hybrid DFT (HSE06) predicts that NiCdF6 (space group R-3) (+1% uniaxial strain along [0001]) has a theoretical band gap of 3.85 eV.
hybrid DFT (HSE06) predicts that rhombohedral ordered AlAs0.75Sb0.25 (space group No. 160) (-2% [0001] uniaxial strain) has a theoretical band gap of 1.34 eV.
LDA+SOC predicts that 1T-zirconium(IV) selenide (at 0.5 GPa) has a theoretical band gap of 0.00 eV. Measurements on ZrSe2 (P-3m1) at ambient pressure find a band gap of 1.2 eV.
hybrid DFT (HSE06) gives monoclinic Cu2Cd4S5O (space group No. 12) (cell parameters taken from Ca4Cu2S5O) a theoretical band gap of 0.00 eV.
HSE06@PBE gives trigonal Ga4TeSe2S (space group No. 156) a theoretical band gap of 1.04 eV.
LAK gives cubic wolfram (space group No. 223) (-1.5% [110] uniaxial strain) a theoretical band gap of 0.00 eV. In the lab, unstrained W (β, Pm-3n) shows a band gap of 0 eV (a metal, no gap).
N12 gives trigonal PbGeSeO6 (space group No. 149) a theoretical band gap of 1.85 eV.
OFR2 predicts that chalcopyrite silver indium disulfide has a theoretical band gap of 0.48 eV. Measurements on it find a band gap of 1.87 eV (chalcopyrite, 300 K).
sX-LDA predicts that HfTa3 (space group Fm-3m) has a theoretical band gap of 0.00 eV.
WC predicts that orthorhombic Ag2Ir2Ca3SrN2 (space group No. 69) has a theoretical band gap of 0.00 eV.
rev-vdW-DF2 predicts that WTi2S2Se4 (space group P3m1) has a theoretical band gap of 0.00 eV.
rMGGAC gives tetragonal In2CuPSe2 (space group No. 119) (remark: doubtful: the run may have ended in a false, metastable or unconverged electronic or spin state) a theoretical band gap of 0.51 eV.
hybrid DFT (HSE06) gives orthorhombic CrTiSb (space group No. 62) (cell parameters taken from ZrCrSb) (remark: doubtful) a theoretical band gap of 0.00 eV.
HSE06+D3 predicts that IAtCl2 (space group P-1) (at 1 GPa) has a theoretical band gap of 1.27 eV.
DFT-PBEsol gives tetragonal Co5Fe3Mn2 (space group No. 123) (at 6 GPa) a theoretical band gap of 0.00 eV.
MS1 gives Gd4Fe3ReSi4 (space group I-42m) (remark: doubtful) a theoretical band gap of 0.00 eV.